Computed values

GaN, (In_Ga + Fᵢ) complex, charge -1, Cs symmetry, local vibrational mode: the 5th highest of 7 found about its light atoms, in a phonon gap by DFT (r2SCAN) (remark: further local modes may be missing) → mode kinetic energy fraction on the defect F 0.73, squared amplitude of the normalised mass-weighted eigenvector on one N atom at a distance of 2.32 Å from the defect F 0.04, squared amplitude of the normalised mass-weighted eigenvector on one N atom at a distance of 2.33 Å from the defect F 0.04, squared amplitude of the normalised mass-weighted eigenvector on one N atom at a distance of 2.42 Å from the defect F 0.03, squared amplitude of the normalised mass-weighted eigenvector on one N atom at a distance of 2.46 Å from the defect F 0.03, squared amplitude of the normalised mass-weighted eigenvector on one N atom at a distance of 2.45 Å from the defect F 0.02